DFT results

## Hf3N4 (space group C2/m)
r2SCAN results
mean surface energy of the equilibrium shape: 1.40 J/m²
share of the equilibrium shape on its main form of face: 47 %
flatness of the equilibrium shape: 1.16
elongation of the equilibrium shape: 1.11
sphericity of the equilibrium shape: 0.85
formation energy of a 5 nm particle: -1.712 eV per atom